Computed values

HfTa3WC5 (hafnium tantalum tungsten carbide) (space group Cm, No. 8), neutral C monovacancy (VC) (site 3 of 5), 30-atom supercell, referenced to the pure elements | rev-vdW-DF2 (remark: doubtful: it includes the strain energy of another functional's geometry) | defect formation energy: 0.58 eV
D019 Mg3Sn, neutral Sn-on-Mg antisite defect (SnMg), Sn-rich case, periodic cell with 24 atoms | DFT (LDA) (remark: doubtful: it includes the strain energy of another functional's geometry) | defect formation energy: -0.23 eV